DFT results

| compound | space group | case | method | remark | result |
|---|---|---|---|---|---|
| Ru6PtPd | Fm-3m | at the lattice parameters of Fe6PtPd | WC | - | density of states within about 0.2 eV of the Fermi level 0.904 states/eV per atom |
| ordered ZrSe0.75Te1.25 | - | 2D sheet | DFT (LDA) | - | density of states within about 0.2 eV of the Fermi level 0.246 states/eV per atom |
| V3Al2C2N3 | R3m | -1% biaxial strain in the (10-10) plane | DFT-PBEsol | - | density of states within about 0.2 eV of the Fermi level 0.369 states/eV per atom; energy relative to the unstrained cell 3.580 meV/atom; mean in-plane stress, positive in tension -6.655 GPa |
| V5Ga4 | I4/mmm | at the lattice parameters of V5Al4 | DFT-PBEsol | - | density of states within about 0.2 eV of the Fermi level 0.533 states/eV per atom |
| ZrTaAu8 | P4/m | - | DFT-PBEsol | - | density of states within about 0.2 eV of the Fermi level 0.581 states/eV per atom |
| rock salt gallium telluride | - | - | DFT-HSE06 | - | density of states within about 0.2 eV of the Fermi level 0.344 states/eV per atom; mean Fermi velocity 13.04 10⁵ m/s |
| Sc4Bi3S | Cmmm | - | HISS | - | density of states within about 0.2 eV of the Fermi level 0.281 states/eV per atom |
| CrB3 | R-3m | at the lattice parameters of VB3 | TM | - | density of states within about 0.2 eV of the Fermi level 0.385 states/eV per atom |
| SmSc2O4Cl | P4/mmm | - | SOGGA | - | density of states within about 0.2 eV of the Fermi level 0.582 states/eV per atom; spin polarisation near the Fermi level 100 %; largest spin moment on one atom 4.961 μB |
| Ba2FePbO6 | Fm-3m | at 12 GPa | PBEsol+U | not the ground state | density of states within about 0.2 eV of the Fermi level 0.120 states/eV per atom; spin polarisation near the Fermi level 98.43 %; largest spin moment on one atom 3.628 μB |
| ordered Sn2.5Si1.5Pb | Imm2 | biaxially strained by -0.5% in the (001) plane | DFT-PBEsol | - | density of states within about 0.2 eV of the Fermi level 0.169 states/eV per atom; energy relative to the unstrained cell 0.324 meV/atom; mean in-plane stress, positive in tension -0.308 GPa |
| ZrTaSnS6 | Cm | +1% biaxial strain parallel to (001), zero out-of-plane strain | rev-vdW-DF2 | - | density of states within about 0.2 eV of the Fermi level 0.272 states/eV per atom; energy relative to the unstrained cell 1.150 meV/atom; mean in-plane stress, positive in tension 0.925 GPa |
| ScNiGa | P-62m | - | DFT-PBEsol | doubtful | density of states within about 0.2 eV of the Fermi level 0.730 states/eV per atom |
| Zr2Pt3 | Immm | at the lattice parameters of Nb2Pt3 | DFT (LDA) | - | density of states within about 0.2 eV of the Fermi level 0.738 states/eV per atom |
| Cu2VSeS3 | Cm | - | rev-vdW-DF2 | - | density of states within about 0.2 eV of the Fermi level 0.697 states/eV per atom |
| CoAl2 | I4/mmm | - | DFT (LDA) | - | density of states within about 0.2 eV of the Fermi level 0.472 states/eV per atom; mean Fermi velocity 3.328 10⁵ m/s; shear modulus (Hill average) 76.38 GPa; Young's modulus (Hill average) 197.7 GPa; Poisson's ratio (Hill average) 0.294 |
| Mo6SnGa | P4/mmm | - | DFT-PBEsol | - | density of states within about 0.2 eV of the Fermi level 0.920 states/eV per atom; shear modulus (Hill average) 45.77 GPa; Young's modulus (Hill average) 128.9 GPa; elastic constant C11 364.5 GPa; elastic constant C12 116.3 GPa; elastic constant C13 217.6 GPa |
| Ir5CoNi2 | I4/mmm | - | SOGGA | - | density of states within about 0.2 eV of the Fermi level 1.598 states/eV per atom; spin polarisation near the Fermi level -3.90 %; largest spin moment on one atom 1.173 μB |
| Hg3Cu7 | C2/m | +3% uniaxial deformation along [001] | SOGGA11 | - | density of states within about 0.2 eV of the Fermi level 0.285 states/eV per atom |
| Sc5PSe4 | I4/m | - | DFT-PBEsol | - | density of states within about 0.2 eV of the Fermi level 0.507 states/eV per atom |
| RhPdNi2Ge2 | P4mm | +1.5% uniaxial strain along [100], other dimensions held | DFT (LDA) | - | density of states within about 0.2 eV of the Fermi level 0.412 states/eV per atom |
| Sc2PtAl4Pb2 | I4/mmm | - | DFT-PBEsol | - | density of states within about 0.2 eV of the Fermi level 0.385 states/eV per atom |
| Ni2Al3 | I4/mmm | - | DFT-r2SCAN | - | density of states within about 0.2 eV of the Fermi level 0.247 states/eV per atom |
| Pt2Li3 | I4/mmm | - | DFT-PBEsol | - | density of states within about 0.2 eV of the Fermi level 0.399 states/eV per atom; shear modulus (Hill average) 25.91 GPa; Young's modulus (Hill average) 65.32 GPa; elastic constant C11 175.4 GPa; elastic constant C12 15.11 GPa; elastic constant C13 38.09 GPa |
| TaNi7 | I4/mmm | at the lattice parameters of TaPd7 | AM05 | - | density of states within about 0.2 eV of the Fermi level 1.531 states/eV per atom; spin polarisation near the Fermi level -47.36 %; largest spin moment on one atom 0.557 μB |
| Ag5Au2 | C2/m | -2% biaxial strain in the (100) plane | WC | - | density of states within about 0.2 eV of the Fermi level 0.262 states/eV per atom |
| Ir2Pt3Ni2 | R3m | - | BEEF-vdW | - | density of states within about 0.2 eV of the Fermi level 1.410 states/eV per atom; spin polarisation near the Fermi level -19.15 %; largest spin moment on one atom 0.683 μB |
| TiCu4 | I4/m | biaxially strained by +4.5% in the (001) plane | mBEEF | - | density of states within about 0.2 eV of the Fermi level 0.391 states/eV per atom |
| V5MnSi2 | P-4m2 | +0.75% uniaxial deformation along [001] | mBEEF | - | density of states within about 0.2 eV of the Fermi level 0.630 states/eV per atom |
| W2CrMn | Fm-3m | at the lattice parameters of V2CrMn | SOGGA11 | - | density of states within about 0.2 eV of the Fermi level 0.828 states/eV per atom; mean Fermi velocity 3.357 10⁵ m/s; shear modulus (Hill average) 137.0 GPa; Young's modulus (Hill average) 365.4 GPa; elastic constant C11 554.0 GPa; elastic constant C12 270.4 GPa |
| LaNbP2 | R-3m | at the lattice parameters of LaHfP2 | r2SCAN-L | - | density of states within about 0.2 eV of the Fermi level 0.460 states/eV per atom; mean Fermi velocity 3.468 10⁵ m/s |
| Fe4Ti3Si | Im-3m | under 5 GPa | DFT-HSE06 | - | density of states within about 0.2 eV of the Fermi level 0.060 states/eV per atom |